Calculated properties

Formula, System, Method, Remark, Result
H-terminated Si(111) (one H per surface Si atom), "reaction Si-H* + MgCp2 → Si-Mg(C5H5)* + CpH (ligand exchange on a hydrogen-ended surface), slab area 1.15 nm² per cell", transition-state theory on rev-vdW-DF2//r²SCAN+rVV10, not checked against measurements, log10 of the first-order rate constant in s⁻¹ for barrier crossing from the adsorbed state at 100 °C -5.0; log10 of the first-order rate constant in s⁻¹ for barrier crossing from the adsorbed state at 200 °C -1.2; log10 of the first-order rate constant in s⁻¹ for barrier crossing from the adsorbed state at 300 °C 1.3; log10 of the first-order rate constant in s⁻¹ for barrier crossing from the adsorbed state at 400 °C 3.0
"otherwise H-covered Si(001)-2×1, with one Ge atom in the nearest like top site that isn't bonded to the site", "reaction Si2H6(g) → SiH3* + SiH3* (dissociative adsorption) at the two atoms of one dimer (bare Si and bare Si), 2.36 nm² cell", transition-state theory on HSE06-D3(BJ)//r²SCAN+rVV10 with a ωB97M-V cluster correction, r2SCAN+rVV10 missed its lab check on barriers, "log₁₀ of the first-order rate constant for reaction from the adsorbed state, in s⁻¹, at 800 °C 10.0; log₁₀ of the first-order rate constant for reaction from the adsorbed state, in s⁻¹, at 1000 °C 10.3"
"4H-polytype SiC, (0001) surface with bilayer steps, remaining dangling bonds terminated by H", "reaction Al(CH3)3(g) → Al(CH3)2* + CH3* (dissociative adsorption) at two neighbouring atoms of a step's edge (bare C and bare C), periodic surface cell, 2.62 nm²", transition-state theory on rev-vdW-DF2//r²SCAN+rVV10, r2SCAN+rVV10 missed its lab check on barriers; a barrierless path may exist; a lower path may exist; a spin crossing wasn't calculated; its electronic state is in doubt, "log₁₀ of the first-order rate constant for reaction from the adsorbed state, in s⁻¹, at 1100 °C 9.3; log₁₀ of the first-order rate constant for reaction from the adsorbed state, in s⁻¹, at 1350 °C 9.8"
α-cristobalite SiO2(101) with 4.9 single Si-OH groups per nm², "reaction O-BCl2* + H2O + H2O → O-BCl(OH)* + HCl + H2O (co-reactant's ligand exchange; following O-H* + BCl3 → O-BCl2* + HCl; the grafted B is bonded to one O of the surface), periodic surface cell, 1.63 nm²", transition-state theory on RPBE//r²SCAN+rVV10, r2SCAN+rVV10 missed its lab check on barriers; the products lie above the transition state, "log₁₀ of the first-order rate constant for reaction from the adsorbed state, in s⁻¹, at 100 °C 10.6; log₁₀ of the first-order rate constant for reaction from the adsorbed state, in s⁻¹, at 200 °C 11.1; log₁₀ of the first-order rate constant for reaction from the adsorbed state, in s⁻¹, at 300 °C 11.4; log₁₀ of the first-order rate constant for reaction from the adsorbed state, in s⁻¹, at 400 °C 11.7"
bare GaP(110), "reaction Bi (adatom) + P (top layer) → Bi (top layer) + P (adatom) (an adatom's exchange into the top layer), periodic surface cell, 1.25 nm²", transition-state theory on HSE06-D3(BJ)//r²SCAN+rVV10, not checked against measurements; a lower path may exist, log10(k/s⁻¹) at 400 °C -2.4; log10(k/s⁻¹) at 550 °C 0.4; log10(k/s⁻¹) at 700 °C 2.2
β-Si3N4(0001) terminated with 6.0 NH2 and 6.0 NH groups per nm², "reaction N-H* + MoF6 → N-MoF5* + HF (first ligand exchange), periodic surface cell, 1.50 nm²", transition-state theory on HSE06-D3(BJ)//r²SCAN+rVV10, r2SCAN+rVV10 missed its lab check on barriers; a lower path may exist, "log₁₀ of the first-order rate constant for reaction from the adsorbed state, in s⁻¹, at 400 °C 5.1"
NiAl(110) bearing 1.1 Cl per nm² on the terrace, "etch step *NiCl + *Cl → NiCl2(g) (the Ni is an adatom, and takes Cl from the terrace), 0.92 nm^2 surface supercell", transition-state theory on r²SCAN+rVV10, not checked against measurements; the products lie above the transition state; the saddle may be that of another motion, log10(k/s⁻¹) for barrier crossing at 25 °C 8.9; log10(k/s⁻¹) for barrier crossing at 250 °C 10.6; log10(k/s⁻¹) for barrier crossing at 600 °C 11.5
"NH2- and H-covered AlN(10-10), each outermost Al bearing one NH2 and each outermost N one H", "reaction N-AlMe(OiPr)* + H → N-Al(OiPr)(CH2)* + H2 (hydrogen abstraction by a radical; following N-H* + AlMe2(OiPr) → N-AlMe(OiPr)* + CH4; the grafted Al is bonded to one N and one NH2 of the surface), periodic surface cell, 0.93 nm²", transition-state theory on rev-vdW-DF2//r²SCAN+rVV10, not checked against measurements, "log₁₀ of the first-order rate constant for reaction from the adsorbed state, in s⁻¹, at 100 °C 10.5; log₁₀ of the first-order rate constant for reaction from the adsorbed state, in s⁻¹, at 200 °C 11.1; log₁₀ of the first-order rate constant for reaction from the adsorbed state, in s⁻¹, at 300 °C 11.5; log₁₀ of the first-order rate constant for reaction from the adsorbed state, in s⁻¹, at 400 °C 11.8"
Nb(110) with 0.8 Cl per nm² on its terrace, "etch step *Nb + *Cl → NbCl(g) (the Nb is an adatom, and takes Cl from the terrace), 1.23 nm² cell", transition-state theory on rev-vdW-DF2//r²SCAN+rVV10, not checked against measurements; its electronic state is in doubt; the products lie above the transition state; the saddle may be that of another motion, log10(k/s⁻¹) for barrier crossing at 25 °C 5.6; log10(k/s⁻¹) for barrier crossing at 250 °C 8.6; log10(k/s⁻¹) for barrier crossing at 600 °C 10.2
"hydroxylated β-Ga2O3(010), with 5.8 terminal OH and 5.8 bridging OH per nm²", "reaction (O)2GaMe* + H2O → (O)2Ga(OH)* + CH4 (co-reactant's ligand exchange; following O-H* + GaMe3 → O-GaMe2* + CH4 and then O-H* + O-GaMe2* → (O)2GaMe* + CH4; the grafted Ga is bonded to two O and two OH of the surface), 1.37 nm² cell", transition-state theory on RPBE//r²SCAN+rVV10, r2SCAN+rVV10 missed its lab check on barriers; a higher saddle may lie on the way; a lower path may exist; the barrier may be largely the molecule's release from another site, "log₁₀ of the first-order rate constant for reaction from the adsorbed state, in s⁻¹, at 400 °C 2.6"
H-terminated Ge(110) (one H per surface Ge atom), "etch step (*Ge)(*GeH)2GeF + HF(g) + H2O(g) → (*Ge)(*GeH)GeF2 + *GeH2 + H2O(g) (HF breaking the Ge-Ge chain bond, with H2O as the proton's relay), supercell cross-section 1.36 nm²", transition-state theory on rev-vdW-DF2//r²SCAN+rVV10, r2SCAN+rVV10 missed its lab check on barriers, base-10 logarithm of the first-order rate constant in s⁻¹ for reaction of the adsorbed reactant at 25 °C -22.2; base-10 logarithm of the first-order rate constant in s⁻¹ for reaction of the adsorbed reactant at 250 °C -7.7; base-10 logarithm of the first-order rate constant in s⁻¹ for reaction of the adsorbed reactant at 600 °C 0.1
otherwise clean GaAs(110), "reaction H* + H* → H2(g) (recombinative desorption) at two top atoms that surface each other across a trough (Ga-H and As-H), 1.35 nm² cell", transition-state theory on ωB97M-V//r²SCAN+rVV10, r2SCAN+rVV10 missed its lab check on barriers, log10(k/s⁻¹) at 400 °C 5.9; log10(k/s⁻¹) at 550 °C 7.2; log10(k/s⁻¹) at 700 °C 8.1
"hydroxylated α-Al2O3 substrate, (0001) face, bridging OH site density 15.3 nm⁻²", "reaction O-H* + MoF6 → O-MoF5* + HF (first ligand exchange), periodic surface cell, 1.37 nm²", transition-state theory on rev-vdW-DF2//r²SCAN+rVV10, r2SCAN+rVV10 missed its lab check on barriers, "log k (base 10, s⁻¹) relative to an intermediate as the starting state, T = 100 °C 9.9; log k (base 10, s⁻¹) relative to an intermediate as the starting state, T = 200 °C 10.7; log k (base 10, s⁻¹) relative to an intermediate as the starting state, T = 300 °C 11.3; log k (base 10, s⁻¹) relative to an intermediate as the starting state, T = 400 °C 11.7"
clean bixbyite Y2O3(111), "ligand transfer O* + Hacac → O-H* + acac*, which hands acac to a top Y atom (originally bonded to 5 O), 1.94 nm^2 surface supercell", transition-state theory on HSE06-D3(BJ)//r²SCAN+rVV10, not checked against measurements; a lower path may exist, log10 of the first-order rate constant in s⁻¹ for reaction of the adsorbed reactant at 150 °C 11.7; log10 of the first-order rate constant in s⁻¹ for reaction of the adsorbed reactant at 250 °C 11.9; log10 of the first-order rate constant in s⁻¹ for reaction of the adsorbed reactant at 350 °C 12.1
H-terminated GaN(0001) apart from the reaction site, "reaction CH3* + H* → CH4(g) (recombinative desorption) at two neighbouring top atoms (Al-CH3 and Ga-H), θ_H = 0.75 ML, cell area 1.05 nm²", transition-state theory on r²SCAN+rVV10, this method missed its lab check on barriers, log10(k/s⁻¹) at 700 °C 1.7; log10(k/s⁻¹) at 900 °C 3.6; log10(k/s⁻¹) at 1100 °C 5.0
clean m-HfO2(-111), "ligand transfer O* + SO2Cl2 → O-SO2Cl* + Cl*, which hands Cl to a top Hf atom (originally bonded to 6 O), 1.31 nm^2 surface supercell", transition-state theory on ωB97M-V//r²SCAN+rVV10, not checked against measurements; the barrier may be largely the molecule's release from another site; the ligand ends on another atom, log10 of the first-order rate constant in s⁻¹ for reaction of the adsorbed reactant at 150 °C 6.8; log10 of the first-order rate constant in s⁻¹ for reaction of the adsorbed reactant at 250 °C 7.9; log10 of the first-order rate constant in s⁻¹ for reaction of the adsorbed reactant at 350 °C 8.6
otherwise clean mixed-dimer InP(001)-(2×4) surface, "reaction AsH2C(CH3)3(g) + CH3* → AsHC(CH3)3* + CH4(g) (exchange with a surface group; the molecule's H atom bonds to the surface group's C atom, and the rest of the molecule stays on the surface) at a surface In atom, H on an adjacent P, 2.77 nm² surface cell", transition-state theory on rev-vdW-DF2//r²SCAN+rVV10, not checked against measurements; a higher saddle may lie on the way; the barrier may be largely the molecule's release from another site, "log₁₀ of the first-order rate constant for reaction from the adsorbed state, in s⁻¹, at 400 °C 0.5; log₁₀ of the first-order rate constant for reaction from the adsorbed state, in s⁻¹, at 550 °C 2.6; log₁₀ of the first-order rate constant for reaction from the adsorbed state, in s⁻¹, at 700 °C 4.1"
H-passivated GaN(0001), "reaction Mg(C5H5)2(g) + H* → MgC5H5* + C5H6(g) (exchange with a surface group; the molecule's C atom bonds to the surface group's H atom, and the rest of the molecule stays on the surface) at a surface Ga atom, θ_H = 0.75 ML, cell area 1.05 nm²", transition-state theory on r²SCAN+rVV10, not checked against measurements; crowded by its periodic images; other bonds change too; the products lie above the transition state, "log₁₀ of the first-order rate constant for reaction from the adsorbed state, in s⁻¹, at 700 °C 5.4; log₁₀ of the first-order rate constant for reaction from the adsorbed state, in s⁻¹, at 900 °C 6.6; log₁₀ of the first-order rate constant for reaction from the adsorbed state, in s⁻¹, at 1100 °C 7.5"
"hydroxylated hexagonal La2O3(0001), with 10.0 OH per nm²", "reaction O-H* + O-Hf(C5H5)(NMe2)2* → (O)2Hf(C5H5)(NMe2)* + HNMe2 (later ligand exchange; following O-H* + HfCp(NMe2)3 → O-Hf(C5H5)(NMe2)2* + HNMe2; the grafted Hf is bonded to one O and one OH of the surface), 1.20 nm² cell", transition-state theory on r²SCAN+rVV10, this method missed its lab check on barriers; the products lie above the transition state, log10(k/s⁻¹) at 100 °C 10.5; log10(k/s⁻¹) at 200 °C 11.0; log10(k/s⁻¹) at 300 °C 11.3; log10(k/s⁻¹) at 400 °C 11.6
Mo(110) bearing 3.6 terrace O per nm², "etch step *MoO + *O → MoO2(g) (the Mo is an adatom, and takes O from the terrace), 1.12 nm^2 surface supercell", transition-state theory on RPBE//r²SCAN+rVV10, not checked against measurements; the products lie above the transition state, log10(k/s⁻¹) for barrier crossing at 25 °C 7.6; log10(k/s⁻¹) for barrier crossing at 250 °C 10.0; log10(k/s⁻¹) for barrier crossing at 600 °C 11.3
Rh(111) clean surface, "reaction HfCl4 → HfCl3* + Cl* (dissociative adsorption), periodic surface cell, 0.99 nm²", transition-state theory on RPBE//r²SCAN+rVV10, r2SCAN+rVV10 missed its lab check on barriers; its electronic state is in doubt; r2SCAN+rVV10's magnetism here may be an artefact, "log₁₀ of the first-order rate constant for reaction from the adsorbed state, in s⁻¹, at 100 °C 9.2; log₁₀ of the first-order rate constant for reaction from the adsorbed state, in s⁻¹, at 200 °C 9.9; log₁₀ of the first-order rate constant for reaction from the adsorbed state, in s⁻¹, at 300 °C 10.4; log₁₀ of the first-order rate constant for reaction from the adsorbed state, in s⁻¹, at 400 °C 10.7"
anatase TiO2(001) surface hydroxylated with 4.7 singly coordinated (terminal) OH per nm², "reaction O-H* + O-TiCl3* → (O)2TiCl2* + HCl (later ligand exchange; following O-H* + TiCl4 → O-TiCl3* + HCl; the grafted Ti is bonded to one O and one OH of the surface), periodic surface cell, 1.28 nm²", transition-state theory on HSE06-D3(BJ)//r²SCAN+rVV10, r2SCAN+rVV10 missed its lab check on barriers, log10(k/s⁻¹) at 100 °C 8.4; log10(k/s⁻¹) at 200 °C 9.4; log10(k/s⁻¹) at 300 °C 10.0; log10(k/s⁻¹) at 400 °C 10.4